bilayer of GaSe-type In2SeTe (Se-In-In-Te from the bottom) sliding from AbbA BaaB to AbbA CbbC stacking, stacking written from the bottom layer up, anion sites capitalized; DFT-LDA (remark: not checked against measurements); lattice parameter fixed to that of the isolated monolayer: 4.097 Å; change in electrostatic potential difference across the slab (vacuum above minus vacuum below): -27.8 mV; switchable P_2D (half the absolute change in vertical dipole per area): 0.123 pC/m; activation energy for sliding out of the AbbA CbbC stacking: 31.22 meV per unit cell; sliding barrier per area (out of AbbA CbbC stacking): 2.148 meV/Å²; per-cell sliding energy barrier out of AbbA BaaB stacking: 18.79 meV per unit cell
monoclinic HfO2 in P21/c, S on O's site next to Ti on Hf's site, charge -1, spin 1/2, on the O site with 3 Hf at a mean 2.08 Å, about C1 symmetry, nucleus: Ti with 5 O at 1.91 to 2.20 Å and 1 S at 2.31 Å, part of the defect and with the most spin; r2SCAN on HSE06 geometries (remark: transition-metal guests' couplings missed their lab check; the orbital term is left out, and may be large; in a test radical the isotropic part was over 25% off the all-electron value); axial component of the ⁴⁷Ti hyperfine tensor, (A∥ − a_iso)/2: 15.1 MHz
Pca2_1 ZrO2 (011) slab in vacuum (8 cation layers), polar axis [001], coverage of 2 H2O per 38 Å² on each face, with 1 H⁺ per 38 Å² shifted from the positive face to the negative face; LDA on r2SCAN+rVV10 geometries (remark: not checked against measurements; the bare film is only metastable); H2O adsorption energy per cell relative to the bare film (negative = favorable): -7.801 eV
acid dissociation [Sn(NH2OH)(H2O)4]²⁺ ⇌ [Sn(NH2OH)(OH)(H2O)2]⁺ + H2O + H⁺ in water, ligand, in any protonation state: hydroxylamine; ωB97M-V/SMD//B3LYP-D4 with no outer waters and a literature proton hydration energy (remark: this method missed its lab check; the method's mean absolute error on like measurements is 4.1 log units); −log Ka at 25 °C: -2.0; standard Gibbs free energy change for the reaction at 25 °C: -11.4 kJ/mol
cubic gallium arsenide in F-43m, #216, Cd_Ga at the As core of the 30° Shockley partial dislocation, Burgers vector 1/6⟨112⟩, line along ⟨110⟩, glide plane (111), core structure: glide set, with its core atoms paired along the line, one defect per 16.0 Å of line; r²SCAN; distance between Cd and its closest neighboring atom at the core, charge -1: 2.60 Å; Löwdin atomic charge of Cd at the dislocation core (defect charge state -1): 1.27 e; core-centre distance of the minimum-energy site, charge -1: 2.3 Å; percentage excess in Voronoi volume, in the pristine core, at its preferred site in charge state -1: 8.0 %
amorphous InGaZnO4 with 6.9 OH per nm², band of the antisymmetric deformation of CH3 bonded to Al (4 modes per cell) at the reacting site before the step O-H* + O-AlMe2* → (O)2AlMe* + CH4 (earlier: AlMe3 monomer binds at O-H and loses Me as CH4), 1.2 nm² cell; rev-vdW-DF2 (remark: not checked against measurements; one small patch, and a learned potential made the glass); IR intensity per cell with the field normal to the surface: 2.4 km/mol
dissociation of adsorbed HCOOH into adsorbed CHOH and O on PF3-precovered Mo(110) (3.6 PF3 per nm²), in-plane cell area 1.12 nm²; RPBE//rev-vdW-DF2 (remark: not checked against measurements); ΔEr (each adsorbed species calculated separately): -1.43 eV
(0001)-oriented β-Si3N4 with 6.0 NH2 and 6.0 NH surface species per nm², band of the symmetric N-H stretch of weakly hydrogen-bonded NH2 bonded to Si (one mode per cell) at the reacting site after the step Ru(chd)(CO)3 → Ru(chd)(CO)2* + CO (chd = 1,3-cyclohexadiene), in-plane cell area of 1.5 nm²; GGA-PBEsol (remark: such values missed their lab check in r2SCAN+rVV10; the product may have lower forms); band position (harmonic approximation): 3395 cm⁻¹
dissociation of adsorbed (CH3)2NNH2 into adsorbed CH3N(CH2)NH2 and H on CH3-precovered Ru(0001) (5.9 CH3 per nm²), in-plane cell area 1.02 nm²; harmonic transition-state theory on optB88-vdW//rev-vdW-DF2 (remark: the same calculation in rev-vdW-DF2 missed its lab check on clean surfaces' barriers; may be too fast, as any rise to the separated fragments isn't counted); log10(k1/s⁻¹), forward step, T = 200 °C: 6.7; log10(k1/s⁻¹), forward step, T = 300 °C: 7.5; log10(k1/s⁻¹), forward step, T = 400 °C: 8.2
adatom of hydrogen on the ZrSi2(021) surface terminated by silicon atoms, c < a < b setting, H coverage 1.6 nm⁻², lowest-energy site; rev-vdW-DF2 (remark: this method missed its lab check on pure metals); reaction energy for 1/2 H2(g) → H(ads) (negative means exothermic): -0.48 eV
SiH2Cl2 adsorbed on the Ru/Si-terminated (110) facet of RuSi with CsCl-type structure at an Si precoverage of 14.4 per nm², in-plane cell area 0.97 nm²; RPBE//rev-vdW-DF2 (remark: the same calculation in rev-vdW-DF2 missed its lab check on clean surfaces; an adsorbed state may be short-lived; it may split as it lands; it binds differently on the clean surface); change in adsorbate binding energy from the clean surface (positive = weakened, negative = strengthened): 0.97 eV
In-Zn-O in the amorphous phase (In:Zn at. ratio 1:5), O atom (neighbours Zn at 1.94 Å (which has 3 O), Zn at 1.97 Å (4 O), Zn at 2.04 Å (4 O), In at 2.14 Å (5 O); 2.63 Å from the defect) at interstitial H (charge -1; as H on metal; nearest metals Zn at 1.6 Å, Zn at 1.6 Å, Zn at 2.6 Å, Zn at 2.7 Å and Zn at 2.9 Å); LAK on r2SCAN geometries (remark: such values missed their lab check; a learned potential made the glass; the structure isn't a minimum in HSE06; usually not the lowest form at this charge; includes a lasting rearrangement of the glass); ¹⁷O quadrupole coupling C_Q (eQV_zz/h): -1.83 MHz; quadrupole asymmetry parameter η: 0.48
cubic silicon in Fd-3m, #227, Tl_Si at a Lomer edge dislocation, Burgers vector 1/2⟨110⟩, line along ⟨110⟩, glide plane (001), core structure: 5/7 ring, one defect per 15.4 Å of line; r²SCAN (remark: not checked against measurements; the crystal between the cell's cores is strongly sheared); ε(0/-1) − E_VBM in the bulk: 0.11 eV
low-cristobalite SiO2(101) (single-silanol coverage: 4.9 nm⁻²), band of the Si-O stretch of OH bonded to Si (mixed with the bend of OH bonded to Si; motion of the slab's own bonds; the 2nd highest in wavenumber of 3 such; one mode per cell) at the reacting site after the step O-HfBr3* + H → O-HfBr2* + HBr (earlier: HfBr4 binds at O-H and loses Br as HBr), in-plane cell area of 1.6 nm²; r2SCAN+rVV10 (remark: not checked against measurements; the product may have lower forms); IR intensity per cell with the field normal to the surface: 59 km/mol
4H-silicon carbide, point defect Cl_{C}, 4H polytype, charge +1, on the C site with 4 Si at 1.88 to 1.90 Å, atom: Si with 3 C at 1.84 to 1.85 Å and 3 Si at 2.48 to 2.50 Å, 2.6 Å from the defect; PBEsol ΔSCF on r2SCAN geometries (remark: such values missed their lab check; the ground state's spin is unsure; the frozen core may make Si's shifts 10 to 20% too large); Si 2p XPS chemical shift vs. the equivalent site in the defect-free crystal: -0.69 eV; Si 2p BE shift referenced to the mean over Si sites in the pristine host: -0.71 eV
wurtzite zinc oxide, (v_{Zn}–Ag_{Zn}) defect complex, charge 0, spin 1/2, about Cs symmetry, nucleus: O with 4 Zn at 1.98 Å, 2.98 Å from the atom with the most spin; HSE; ¹⁷O Fermi contact term: -4.44 MHz; ¹⁷O dipolar hyperfine coupling T (A∥ = a_iso + 2T): -5.87 MHz; integrated spin magnetization in the atom's Voronoi volume: 0.031 electrons; Ns↑ − Ns↓ in the atom's PAW sphere: 0.001 electrons; l = 1 component of the spin population in the atom's PAW sphere: 0.029 electrons
amorphous Ga-Zn oxide (Ga:Zn = 5:1), Ga atom (bonded to 4 O at 1.82 to 1.92 Å) (the 3rd highest in coupling of 3 such), defect-free, quenched sample 6; r²SCAN (remark: such values missed their lab check; a learned potential made the glass); ⁷¹Ga quadrupole coupling constant (C_Q): -21.8 MHz; quadrupole asymmetry parameter η: 0.08
In vacancy in the interface region of Al2O3 on In-terminated InP(001), 3.5 Å into the InP from interface 1, the upper cation-terminated (001) face of InP against Al2O3, site bonded to 4 P; HISS (remark: one site in one model; the defect moves or rebonds away from this site; the same calculation in HSE06 missed its lab check); (+1/0) charge transition level above the VBM of InP: 1.44 eV; (0/-3) charge transition level above the VBM of InP: 1.65 eV
originally bare cubic-phase TaN(100) in which 5.2 N per nm² were replaced by 2 O apiece, reaction N(surface) + 2 H2O(g) → 2 O(surface) + NH3(g) + 1/2 H2(g), surface area of 0.77 nm² per cell; rev-vdW-DF2//r2SCAN+rVV10 (remark: not checked against measurements; a rebuilt layer, which a real surface needn't reach; the slab may be too thin; the starting surface has a lower form); avg. reaction energy, zero to current coverage: -2.89 eV; average ΔE of reaction over the coverage range from 2.6 per nm² to the present coverage: -3.32 eV
hexagonal aluminum nitride in P63mc, #186, cleavage along a (10-10) plane doped with Fe at Al sites, hexagonal wurtzite, iron sheet concentration 1.62 atoms per nm² or 1 for every 4 primitive 2D cells, uncharged cell, split between atomic planes spaced 1.79 Å, each surface exposing both Al and N; r²SCAN; largest magnetic moment on any atom after rigid separation by 0.25 Å: 3.90 μ_B; largest magnetic moment on any atom after rigid separation by 0.45 Å: 3.90 μ_B; largest magnetic moment on any atom after rigid separation by 0.65 Å: 3.89 μ_B; largest magnetic moment on any atom after rigid separation by 0.9 Å: 3.87 μ_B; largest magnetic moment on any atom after rigid separation by 1.4 Å: 3.84 μ_B; largest magnetic moment on any atom after rigid separation by 2.2 Å: 3.80 μ_B
RhCl3(ads) → RhCl2(ads) + Cl(ads) over Cl-precovered (5.9 per nm²) Al/Rh-terminated RhAl(110), in-plane cell area 1.01 nm²; harmonic transition-state theory on optB88-vdW//rev-vdW-DF2 (remark: the same calculation in rev-vdW-DF2 missed its lab check on clean surfaces' barriers; the saddle has no imaginary mode on a rigid slab; any barrier to entering the layer is left out; may be too fast, as any rise to the separated fragments isn't counted); log10(reaction probability per collision from the gas) at 300 °C, site blocking by the layer ignored: 0.0
surface reaction Rh(CH2CHCH2)(CO)2_ads → Rh(CO)2_ads + CH2CHCH2_ads over Rh(100); harmonic transition-state theory on r2SCAN+rVV10//rev-vdW-DF2 (remark: the same calculation in rev-vdW-DF2 missed its lab check on barriers; it probably has a faster way to split); log10(k1/s⁻¹), forward step, T = 200 °C: 10.8; log10(k1/s⁻¹), forward step, T = 300 °C: 11.3; log10(k1/s⁻¹), forward step, T = 400 °C: 11.7; log10 of the site-normalized backward rate constant in s⁻¹ at unit coverages, 300 °C: 7.1; log10 of the reactive sticking probability at 300 °C: 0.0
bare Cu(111) surface, surface Cu atom (bonded to 9 Cu, and to Zr of the adsorbate; 0.1 Å above the adsorbate-free surface's top heavy atom) beside intact adsorbed Zr(NMe2)4, adsorbed at a surface density of 0.67 × 10¹⁴ per cm²; r2SCAN+rVV10; shortest Cu–Cu bond length: 2.46 Å; longest Cu-Cu bond distance: 2.59 Å; length of the Cu-Zr bond to the adsorbed species: 3.04 Å
cristobalite-like GeSe2 in I-42d, interstitial Fe; HSE (remark: a lower state may be missing; this method missed its lab check on levels); emission linewidth at room temperature for electron capture by the +2 charge state: 0.23 eV